According to LAK on r2SCAN geometries, an O atom (bonded to 2 Ga and 1 Zn; 3.84 Å from the defect) at interstitial H (charge -1; as H on metal; nearest metals In at 1.8 Å, Zn at 2.0 Å, In at 2.8 Å, Ga at 2.9 Å and Zn at 3.2 Å) in amorphous In-Ga-Zn-O (In:Ga:Zn = 1:3:2) (remark: such values missed their lab check; a learned potential made the glass; usually not the lowest form at this charge) has an electric quadrupole coupling constant C_Q of the O-17 nucleus of -2.59 MHz. According to HSE06 on r2SCAN geometries, an O atom (of a hydroxyl; neighbours Zn at 2.04 Å (which has 5 O), In at 2.14 Å (5 O), Zn at 2.14 Å (4 O); H at 1.017 Å; 1.02 Å from the defect) at interstitial H (charge -1; as a hydroxyl; nearest metals Zn at 2.3 Å, Zn at 2.3 Å, In at 2.5 Å, Zn at 2.6 Å and Zn at 2.6 Å) in amorphous In-Zn oxide (In:Zn = 1:5) (remark: such values missed their lab check; a learned potential made the glass; it may ionize in a larger cell; metals trap two of the electrons, and in HSE06 such forms are almost never as stable as charge +1; includes a lasting rearrangement of the glass; the sign means little, as η is near 1) has an electric quadrupole coupling constant C_Q of the O-17 nucleus of -3.13 MHz and a quadrupolar asymmetry of 0.94. According to LAK on r2SCAN geometries, an O atom (bonded to 1 In, 1 Ga and 2 Zn; 3.32 Å from the defect) at an O vacancy holding one H (charge -1; as H on metal; the missing O was bonded to 3 In and 1 Zn; nearest metals Zn at 1.6 Å, In at 1.9 Å, In at 2.4 Å, In at 2.4 Å and Ga at 3.5 Å) in glassy InGaZnO₄ (remark: such values missed their lab check; a learned potential made the glass; metals trap two of the electrons, and in HSE06 such forms are almost never as stable as charge +1) has an electric quadrupole coupling constant C_Q of the O-17 nucleus of 2.05 MHz. According to LAK on r2SCAN geometries, an O atom (bonded to 1 In and 3 Zn; 3.58 Å from the defect) at an O vacancy (charge +2; the missing O was bonded to 2 In and 2 Zn; nearest metals In at 2.1 Å, Zn at 2.6 Å, Zn at 2.6 Å, In at 2.7 Å and Zn at 3.2 Å) in a-In-Zn-O (cation ratio In:Zn = 1:3) (remark: such values missed their lab check; a learned potential made the glass; includes a lasting rearrangement of the glass) has an electric quadrupole coupling constant C_Q of the O-17 nucleus of 1.57 MHz.